Q: What does LAK ΔSCF on r2SCAN geometries give for an In atom (neighbours O at 2.06, 2.09, 2.11, 2.17 and 2.18 Å; nearest metal Ga at 2.91 Å; 2.55 Å from the defect) at interstitial H (charge +1; as a hydroxyl; nearest metals In at 2.6 Å, In at 2.6 Å, In at 2.8 Å, Ga at 3.3 Å and In at 3.3 Å) in amorphous InGaZnO4 (remark: not checked against measurements; a learned potential made the glass; without the cell's charged background, about 0.2 eV higher per unit of positive charge)?
A: The In 3d BE shift vs. mean In BE of the defect-free film is 0.09 eV.